DFT results

According to HSE06 on r²SCAN geometries, a Ga atom (bonded to 4 O; 3.87 Å from the defect) at an O vacancy (charge +2; the missing O was bonded to 2 Ga and 1 Zn; nearest metals Ga at 2.3 Å, Zn at 2.4 Å, Ga at 2.4 Å, Ga at 3.1 Å and In at 3.5 Å) in am-InGaZnO4 (remark: such values missed their lab check; a learned potential made the glass) has a ⁷¹Ga quadrupolar coupling constant C_Q of -11.8 MHz.